DFT results

At the r2SCAN+rVV10 level, Ac1 La1 Te2 (space group R-3m) shows a mass per unit volume of 7.26 g cm⁻³, a decomposition energy ΔE_d (compound minus competing phases) of 1 meV atom⁻¹, an atomisation energy per atom of 5.05 eV atom⁻¹ and a D(E_F) of 0.64 per eV per atom.
At the r2SCAN+rVV10 level, Br3 Cs4 Ra1 Sb1 (space group R3m) shows a mass per unit volume of 4.67 g cm⁻³, a decomposition energy ΔE_d (compound minus competing phases) of 107 meV atom⁻¹ and an atomisation energy per atom of 2.92 eV atom⁻¹.
At the r2SCAN+rVV10 level, CsNaGe2Cl6 (space group Fm-3m) shows a mass per unit volume of 3.05 g cm⁻³, a decomposition energy ΔE_d (compound minus competing phases) of 109 meV atom⁻¹ and an atomisation energy per atom of 3.20 eV atom⁻¹.
At the r2SCAN+rVV10 level, Al2 Ba1 O6 Ti1 (space group C2/m) shows a mass per unit volume of 4.18 g cm⁻³, a decomposition energy ΔE_d (compound minus competing phases) of 120 meV atom⁻¹ and an atomisation energy per atom of 6.48 eV atom⁻¹.
At the r2SCAN level, Li10Mn8Ni9Ge9 (space group Imm2) shows a mass per unit volume of 6.35 g cm⁻³, a decomposition energy ΔE_d (compound minus competing phases) of 5 meV atom⁻¹, an atomisation energy per atom of 3.64 eV atom⁻¹ and a D(E_F) of 0.26 per eV per atom.
According to r2SCAN, Be1 Ni1 O3 (space group P63/m) has a mass per unit volume of 4.12 g cm⁻³, a decomposition energy ΔE_d (compound minus competing phases) of 223 meV atom⁻¹ and an atomisation energy per atom of 4.90 eV atom⁻¹.
According to r2SCAN, Pt1 Sc2 Sn1 (space group Fm-3m) has a mass per unit volume of 8.35 g cm⁻³, a decomposition energy ΔE_d (compound minus competing phases) of 170 meV atom⁻¹, an atomisation energy per atom of 5.12 eV atom⁻¹ and a D(E_F) of 0.57 per eV per atom.
According to r2SCAN, LiMnN2 (space group I-42d) has a mass per unit volume of 3.50 g cm⁻³, an atomisation energy per atom of 4.00 eV atom⁻¹ and a D(E_F) of 0.24 per eV per atom.
According to rev-vdW-DF2, O1 Tl1 (space group P4mm) has a mass per unit volume of 8.81 g cm⁻³.
According to r2SCAN+U, PbVF7 (space group Pm) has a mass per unit volume of 5.27 g cm⁻³ and a decomposition energy ΔE_d (compound minus competing phases) of 47 meV atom⁻¹.
According to PBE, Al1 Fe1 H6 K1 (space group F-43m) (spin-restricted) has a mass per unit volume of 2.43 g cm⁻³, an atomisation energy per atom of 2.38 eV atom⁻¹ and a D(E_F) of 0.56 per eV per atom.
At the r2SCAN level, Co2 S1 Se3 Sn1 (space group Cm) shows a mass per unit volume of 5.00 g cm⁻³, a decomposition energy ΔE_d (compound minus competing phases) of 43 meV atom⁻¹ and an atomisation energy per atom of 3.70 eV atom⁻¹.